DFT results

Within RPBE on rescaled r2SCAN geometries, a free-standing 1.8 nm thick (111) film of RhAl (Pm-3m) (21 atomic layers, both faces Al-terminated) is found to have a DOS at EF of 0.324 states/(eV atom).
Within r2SCAN-D4//ωB97X-D3(BJ), the gas-phase dissociative ionization e⁻ + HfF4(NMe3) → HfF3(NMe3)⁺ + F + 2 e⁻ (remark: not checked against measurements) is found to have a thermochemical threshold at 0 K of 12.35 eV.
Within DFT (r2SCAN), the 12 non-hydroxyl O atoms (those within 4 Å of the defect) at interstitial H (charge -1; as a hydroxyl; nearest metals In at 2.6 Å, Zn at 2.6 Å, Ga at 2.7 Å, In at 2.7 Å and In at 2.7 Å) in amorphous form of InGaZnO4 (remark: not checked against measurements; a learned potential made the glass; metals trap two of the electrons, and in HSE06 such forms are almost never as stable as charge +1; without the cell's charged background, about 0.2 eV higher per unit of positive charge) is found to have a mean initial-state chemical shift in O 1s binding energy with respect to the same sites in the defect-free host of -0.12 eV.
Within RPBE, interstitial C solute at the asymmetric Σ17 grain boundary in fluorite-phase CoSi2 with boundary planes (1 -5 5) and (-7 -1 1) and misorientation angle 61.9° (site ranked 2 of 107 from the most stable by a learned potential, 0.99 solute atoms per nm²) (remark: not checked against measurements; may depend on the cell's size) is found to have a segregation energy ΔE_seg from the energetically preferred site in bulk CoSi2 (negative = attractive) of -0.99 eV.
The reaction BuPO3H2 → O2P(OH)Bu* + H* (by O-H scission; BuPO3H2 = butylphosphonic acid) on clean C54-TiSi2(001) surface (1.57 nm² cell, gas at 10 Pa) was studied in transition-state theory on rev-vdW-DF2//r2SCAN+rVV10 (remark: this method missed its lab check on sticking probabilities; other bonds change too; the slab has a lower form), where its log10 kr (reverse reaction, kr in s⁻¹) at 250 °C equals 8.3.
CH3* -> CH2* + H* on IrSi(011) with Si termination, in the b < a < c setting was studied in rev-vdW-DF2, where its transition-state C–H bond length for the bond being broken equals 1.63 angstrom, its ν‡ (magnitude of the imaginary frequency, fixed slab) equals 702 cm^-1, its net Bader charge on the adsorbate in the activated complex equals -0.66 e and its ΔZPE‡ (forward) equals -0.11 eV.
B20 RhSi (P213) (r2SCAN structure) was studied in r2SCAN+SOC, where its mean Fermi velocity vF equals 3.30 ×10⁵ m/s.
the aqueous Hf(OH)3-OHf(OH)3 + HF2⁻ reaction (Hf–O cleavage, HfO2 cluster model) (3 further explicit waters, etchant at 1 mol/L, a path on which the metal first binds the new group) was studied in PBE0-D3(BJ)/SMD//B3LYP-D4 (remark: this method missed its lab check; includes the metal's uptake of water; the metal may hold too few waters; forms with a further bridge, which can be much lower, were left out), where its ΔG of the reactant complex vs. separated reactants (25 °C) equals -42.4 kJ mol⁻¹, its Gibbs free energy of the first transition state (Hf-F bond formation) relative to the separated reactants at 25 °C equals -30.3 kJ mol⁻¹, its free energy of intermediate 1 (bond not yet cleaved, new ligand other than water bound to the metal) at 25 °C with respect to the separated reactants equals -94.7 kJ mol⁻¹, its free energy at 25 °C of the second activated complex (2 hydrogen transfers) relative to the sum of the individual reactant free energies equals -57.4 kJ mol⁻¹, its G(INT2) − G(separated reactants) at 25 °C (bond intact, new non-aqua ligand on the metal) equals -94.8 kJ mol⁻¹ and its G(TS3, Hf-F forming) − G(separated reactants) at 25 °C equals -60.5 kJ mol⁻¹.
The initial uptake of bis(ethylcyclopentadienyl)ruthenium after the inhibitor acetic acid (100 Pa; a layer with a one-molecule gap in each cell wherever it stays, which leaves SiOCH with none) on (100)-oriented Cu2O carrying 5.6 OH/nm² in bridge sites (simulating copper's native oxide) relative to methyl-capped amorphous SiO2 carrying 2.8 Si-CH3 and 1.4 residual OH per nm² (simulating SiOCH) (precursor at 10 Pa) was studied in transition-state theory on r2SCAN+rVV10 (no better than guessing on published processes) (remark: this method missed its lab check on sticking probabilities; first steps on ideal surfaces, not a film's selectivity; one patch of a glass that a learned potential made; the limits are for a further step that takes 1 s or no time; the slab may have a lower form; this approach missed its lab check on selectivity; uptake on SiOCH may be too high; uptake on oxidised Cu may be too low), where its lower limit of log10(uptake rate on oxidized Cu / uptake rate on SiOCH) at 150 °C equals 2.8 and its upper bound on log10(rox-Cu/r_SiOCH) at 150 °C equals 6.7.
the gallium–hafnium neutral-atom pair in isolation (lowest electronic state found, classical scattering by the repulsive part of the potential, Hf striking Ga at rest, by laboratory energy) was studied in scalar-relativistic r2SCAN (remark: not checked against measurements), where its nuclear stopping cross-section Sn(E) at E = 356 eV equals 642 eV Å², its nuclear stopping cross-section Sn(E) at E = 1068 eV equals 1230 eV Å², its nuclear stopping cross-section Sn(E) at E = 3560 eV equals 2330 eV Å² and its nuclear stopping cross-section Sn(E) at E = 10680 eV equals 3930 eV Å².
The etch step *AlF + *F → AlF2(g) (the Al is an adatom, and takes F from the terrace) on RuAl(110) with 1.0 fluorine atoms per square nanometre on the terrace (1.00 nm² cell) was studied in RPBE//r2SCAN+rVV10 (remark: not checked against measurements; its electronic state is in doubt; r2SCAN+rVV10's magnetism here may be an artefact), where its activation barrier equals -0.04 eV and its energy barrier of the back reaction from the adsorbed products equals 0.48 eV.
An O atom (bonded to 1 In and 2 Ga; 2.45 Å from the defect) at interstitial H (charge -1; as H on metal; nearest metals Ga at 1.6 Å, In at 2.2 Å, Ga at 3.0 Å, Zn at 3.0 Å and Ga at 3.3 Å) in amorphous 2:3:1 indium-gallium-zinc oxide was studied in DFT (r2SCAN) (remark: such values missed their lab check; a learned potential made the glass; usually not the lowest form at this charge; includes a lasting rearrangement of the glass), where its electric quadrupole coupling constant C_Q of the O-17 nucleus equals 4.81 MHz and its EFG tensor asymmetry equals 0.52.
Within r2SCAN+rVV10, the band of the O-H stretch of OH bonded to Hf and Si (one mode per cell) at the reacting site after the step O-H* + Hf(NEtMe)4 → O-Hf(NEtMe)3* + HNEtMe on (101) surface of α-cristobalite SiO2 with 4.9 Q³ silanols/nm² (1.6 nm² cell) (remark: not checked against measurements; the product may have lower forms) is found to have an out-of-plane IR intensity per cell of 8.0 km/mol.
Within vdW-DF2, Hf(OMe)4 adsorbed on bare Co(0001) (coverage 0.68 per nm², intact) (remark: the same calculation in r2SCAN+rVV10 missed its lab check; counts from the monomer, though the vapour can be largely dimers) is found to have an adsorbate binding energy Eb (more negative = stronger binding) of -0.79 eV.
Within HSE06-D3(BJ)//r2SCAN+rVV10, the reaction H* + H* → H2(g) (recombinative desorption) at neighbouring atoms of two dimers in one row (Si-H and Sn-H) on H/Si(001)-(2×1) (2.36 nm² cell) (remark: not checked against measurements) is found to have a ΔE_rxn (separated products) of 1.72 eV, a surface reaction energy excluding product desorption of 1.60 eV and an E_des (product) of 0.12 eV.
the reaction Al(CH3CH(CH2)CH3)3I* → Al(CH3CH(CH2)CH3)2I* + CH3CH(CH2)CH3* on Al/Sc-terminated Al3Sc(111) was studied in RPBE//rev-vdW-DF2 (remark: this method puts whole depositions too far uphill; an adsorbate has partly split), where its ΔE_rxn (species adsorbed separately) equals -0.32 eV.
Within r2SCAN+rVV10, the band of the Ge-Si stretch of SiH bonded to two Cl and Ge (mixed with the motion of the slab's own bonds; one mode per cell) at the reacting site after the step SiH2Cl2(g) → SiHCl2* + H* (at the two atoms of one dimer (bare Si and bare Ge)) on bare Si(001)-2×1 (2.4 nm² cell) (remark: not checked against measurements; this method's intensities are noisy on Si and Ge, and weak ones by twofold or more; the product may have lower forms) is found to have an out-of-plane IR intensity per cell of 0.0 km/mol.
Within DFT (r2SCAN), an O atom (bonded to 1 In and 2 Ga; 3.18 Å from the defect) at an O vacancy holding one H (charge -1; as H on metal; the missing O was bonded to 1 In and 2 Ga; nearest metals In at 1.5 Å, Ga at 1.7 Å, Ga at 2.7 Å, Ga at 3.5 Å and In at 3.7 Å) in In-Ga-O in the amorphous phase (In:Ga at. ratio 1:1) (remark: such values missed their lab check; a learned potential made the glass; metals trap two of the electrons, and in HSE06 such forms are almost never as stable as charge +1) is found to have an electric quadrupole coupling constant C_Q of the O-17 nucleus of 4.25 MHz and an EFG tensor asymmetry of 0.78.
Within r2SCAN on r2SCAN+rVV10 geometries, reacted MoOCl4 (split into Cl3MoO (on Al and Ni) and Cl (on Al and Ni)) on bare NiAl(110) (coverage 1.08 per nm²) (remark: other products may be lower) is found to have a work function after adsorption of 4.86 eV.
SrPb3 (Pm-3m, #221) (r2SCAN structure) was studied in hybrid DFT (HSE06) (remark: the lattice has imaginary phonons at 295 K in one or more functionals), where its ρ₀λ figure of merit in the constant-mean-free-path approximation equals 24.7 ×10⁻¹⁶ Ω m².
the aqueous cleavage of the Si-H bond of SiH(SiH3)2-H (a cluster model of silicon) by HF with H3O⁺ (3 further explicit waters, etchant at 1 mol/L, its parts already together, direct path with no adduct) was studied in PBE0-D3(BJ)/SMD//B3LYP-D4 (remark: this method missed its lab check), where its activation free energy at 25 °C (largest rise from the reactants or any earlier minimum) equals 99.1 kJ mol⁻¹ and its base-10 logarithm of the per-bond Eyring rate in s⁻¹ at 25 °C and a pre-associated etchant concentration of 1 mol L⁻¹ equals -4.6.
Within r2SCAN-D4//ωB97X-D3(BJ), the gas-phase dissociative electron attachment e⁻ + SiF3(acac) → SiF2(acac)⁻ + F (acac: acetylacetonato) (remark: not checked against measurements) is found to have a thermochemical threshold at 0 K of 4.72 eV.
A Zn atom (bonded to 4 O; to 5 O without the defect; 3.42 Å from the defect) at interstitial H (charge -1; as a hydroxyl; nearest metals Zn at 2.3 Å, In at 2.6 Å, In at 2.8 Å, Zn at 2.9 Å and In at 2.9 Å) in amorphous 5:1:6 indium-gallium-zinc oxide was studied in DFT (r2SCAN) (remark: such values missed their lab check; a learned potential made the glass; it may ionize in a larger cell; metals trap two of the electrons, and in HSE06 such forms are almost never as stable as charge +1), where its nuclear quadrupole coupling constant C_Q of ⁶⁷Zn equals 32.3 MHz and its EFG tensor asymmetry equals 0.30.
Within DFT (r2SCAN), Mg at the Σ13 symmetric tilt grain boundary of fcc Cu with boundary plane (320) and tilt axis [001] (most stable site, one solute atom per 0.69 nm²) is found to have a closest Mg-Cu separation at the solute atom of 2.71 angstrom, a Q_Bader(Mg solute) of 1.59 e and a Voronoi volume of the Mg solute of 14.4 Å3.
aqueous H2O2 oxidation of the Ge–H bond in the SiGe model cluster Ge(SiH3)3–H (3 further explicit waters, etchant at 1 mol/L, one-step oxidation) was studied in PBE0-D3(BJ)/SMD//B3LYP-D4 (remark: this method missed its lab check; the change with temperature is unreliable; B3LYP-D4 and ωB97M-V disagree, so the saddle may be misplaced; ωB97M-V's barriers for Ge and SiGe are far above those from measured etch rates), where its base-10 logarithm of the per-bond Eyring rate in s⁻¹ at 80 °C and an etchant concentration of 1 mol L⁻¹ equals -7.0.
the gas-phase reaction SeHEt → SeH2 + C2H4 was studied in ωB97M(2)//PBE0-D3(BJ) (remark: not checked against measurements), where its one-step enthalpic barrier at 298 K equals 267.3 kJ mol⁻¹.
Within r2SCAN+rVV10, w-Al0.75Sc0.25N with 6.25% Hf and 2.08% compensating vacancies on the cation sublattice (stress-free, one quasi-random Al32Sc12Hf3N48 cell) is found to have a crystallographic density of 3.952 g/cm³, an effective polar phonon frequency perpendicular to the c axis of 611 cm^-1 and an effective IR-active phonon frequency for E ∥ c of 449 cm^-1.
The etch step CF4(g) → CF3 (on 1 Ga and 1 N) + F (on 1 Ga) (CF4 breaking its C-F bond) on uncovered GaN (10-10) crystal face (0.99 nm² cell) was studied in transition-state theory on HSE06-D3(BJ)//r2SCAN+rVV10 (remark: not checked against measurements), where its decadic logarithm of the barrier-crossing frequency per vacant site in s⁻¹ from the gas at 1 Torr and 25 °C equals -28.9, its decadic logarithm of the barrier-crossing frequency per vacant site in s⁻¹ from the gas at 1 Torr and 250 °C equals -15.4, its decadic logarithm of the barrier-crossing frequency per vacant site in s⁻¹ from the gas at 1 Torr and 600 °C equals -8.0, its log10(k/s⁻¹) for barrier crossing from the adsorbed state at 25 °C equals -22.1 and its log10(k/s⁻¹) for barrier crossing from the adsorbed state at 250 °C equals -7.4.
Within BEEF-vdW on rescaled rev-vdW-DF2 geometries, Zn substituting for one Al atom at a depth of 1.1 Å in Al-terminated Al3Ti(110) (remark: the same calculation in rev-vdW-DF2 missed its lab check on pure metals) is found to have a substitution energy of Zn for Al relative to bulk Zn and bulk Al of 0.54 eV and an energy change on moving the impurity to this site from an equivalent site 4.0 Å below the surface of -0.05 eV.
Within PBEsol ΔSCF on r2SCAN+rVV10 geometries, an N atom (bonded to N, and to Hf of the surface) of intact adsorbed N2O on amorphous HfO2 with 6.7 OH per nm² (coverage 0.84 per nm²) (remark: its lab check passed, but had no case like this; one small patch, and a learned potential made the glass; less sure, as electrons probably drifted into a level that the hole pulls down) is found to have a BE(N 1s) relative to E_vac of the surface prior to adsorption (single-line experimental calibration) of 406.52 eV.
non-polar orthorhombic HfO2 (space group Pbcn) doped with 6.25 cat.% Mg and charge-balanced by oxygen vacancies on 3.12% of oxygen sites (stress-free, one quasi-random Hf30Mg2O62 cell) was studied in DFT (PBEsol) (remark: not checked against measurements), where its theoretical band-gap energy (counting any defect levels) equals 3.96 eV.
Within RPBE//rev-vdW-DF2, CCC* → C2* + C* on Ni/Si-terminated NiSi(111) (remark: a much lower path may exist) is found to have an activation energy from the adsorbed reactant of 2.04 eV.